First-principles data

[LDA] BaSrSTe in R3m: elastic stiffness constant C13 = 33.56 GPa, elastic stiffness constant C33 = 69.21 GPa, elastic stiffness constant C44 = 37.22 GPa, νH = 0.259, isotropic aggregate VP = 4.050 km s⁻¹, S-wave velocity of the polycrystalline material = 2.309 km s⁻¹
[r2SCAN+D4] As2STe2 in P2/m: conduction-band effective mass = 0.11 m_0
[AM05] Sc-Pt compound Sc3Pt in Cmcm: computed energy band gap = 0.00 eV
[HSE] KHg2PSe4 in I222: computed minimum direct band gap = 1.045 eV, directional harmonic mean hole mass ⟨1/mh*⟩⁻¹ = 0.319 m_0
[r²SCAN] Al6Pb5 in R-3c: mass density = 6.700 g/cm^3, average nearest-neighbour interatomic distance = 2.776 angstrom, a = 12.63 angstrom, lattice parameter c = 12.89 angstrom, average Pb-site bond length (first coordination sphere) = 2.873 angstrom
[PBEsol+DMFT] LiFeC2O6 in R-3 (remark: not the ground state): largest local d moment surviving at long times in the paramagnet = 4.725 Bohr magnetons, maximum instantaneous local moment of a d shell = 4.750 Bohr magnetons
[GGA-PBEsol] MnH2 (manganese dihydride) in I4/mmm (remark: not the ground state): density of states within about 0.4 eV of the Fermi energy = 0.702 states/eV per atom
[GGA-PBEsol] Mg3SSeTe in Imm2: lowest zone-centre optic mode frequency (negative when imaginary) = 54.24 cm-1, ε∞ (isotropic average) = 4.943, long-wavelength index of refraction (isotropic average) = 2.223
[PET-OMat-S (machine-learned potential)] TaWHf2C4 in C2/m: lowest zone-centre optic mode frequency (negative when imaginary) = 94.65 cm-1
[r²SCAN] Pd7Pb in Fm-3m, at 6 GPa: density of states within about 0.2 eV of the Fermi energy = 1.129 states/eV per atom
[LDA] Ta5Ir4Pd in P4/mmm: density of states within about 0.2 eV of the Fermi energy = 0.736 states/eV per atom
[PET-OMat-S (machine-learned potential)] barium gadolinium telluride BaGd2Te3 in C2/m: GH = 21.04 GPa, Hill-averaged Young's modulus = 54.31 GPa, maximum phonon frequency at Γ (simulation cell) = 135.1 cm-1, νH = 0.291, isotropic aggregate VP = 3.272 km s⁻¹, S-wave velocity of the polycrystalline material = 1.776 km s⁻¹
[HSE] Ru-Ni-Sn compound Ru2NiSn3 in Cmmm: density of states within about 0.2 eV of the Fermi energy = 0.418 states/eV per atom
[mBEEF] TeO2 (tellurium dioxide) in C2/c, applied [100]–[010] shear of +3%: conduction-band effective mass = 0.50 m_0
[GGA-PBEsol] ytterbium platinum boride YbPt3B2 in P6/mmm (remark: doubtful: two programs disagree under PBEsol): mean atomic volume = 13.9 Å³ per atom
[r²SCAN] Ru-Co-Ni compound RuCo3Ni3 in R3m, (0001) plane strained biaxially by +2.25%: mean atomic volume = 11.6 Å³ per atom